{"compound": "magnesium zinc oxide Mg2ZnO3", "space_group": "No. 12", "system": "neutral magnesium vacancy (VMg) (site 1 of 3), supercell size: 36 atoms, reference: pure elements", "method": "MACE-MPA-0 (machine-learned potential)", "formation energy [eV]": 5.60}
{"compound": "MnP-type NiSi", "system": "(100)-oriented surface, thickness t = 12.8 Å", "method": "PBEsol", "density of states within about 0.2 eV of the Fermi level [states/eV per atom]": 0.427}
{"compound": "titanium tantalum silicide TiTaSi2", "space_group": "No. 71", "system": "(100)-oriented surface, thickness t = 5.3 Å", "method": "PBEsol", "density of states within about 0.2 eV of the Fermi level [states/eV per atom]": 0.792}
{"compound": "Rb2SiF6", "space_group": "No. 225", "method": "r2SCAN", "lattice constant a [Å]": 8.386, "density [g/cm³]": 3.526, "mean distance to the nearest neighbour [Å]": 1.989, "shortest distance between two atoms [Å]": 1.702, "lab value": "a = 8.45 Å (K2PtCl6 type), density = 3.332 g/cm³"}
{"compound": "In2GaSb3Te9", "system": "two-dimensional crystal", "method": "PBE0@PBE", "calculated band gap [eV]": 0.94}
{"compound": "HfZrTi2N4", "space_group": "I-4m2", "system": "neutral Ti vacancy (site 2 of 2), 32-atom cell, from the pure elements", "method": "r2SCAN", "formation energy [eV]": 2.43}
{"compound": "Sn2Ge2Se3Te", "space_group": "No. 6", "system": "two-dimensional crystal, layer number N = 1", "method": "optB88-vdW", "remark": "doubtful", "electron affinity [eV]": 3.54}
{"compound": "Ti2Mo2CN", "space_group": "No. 119", "system": "(100)-oriented surface, thickness t = 4.2 Å", "method": "PBEsol", "work function [eV]": 3.98}